r2SCAN+rVV10 predicts that Ta2Se3S6 (P-1) has a hole mass 5° off the a-axis of 0.61 m0, a hole eff. mass (17° from [1−1−1]) of 9.2 m0 and a hole effective mass at 32° from the normal to the ac plane of 9.9 m0.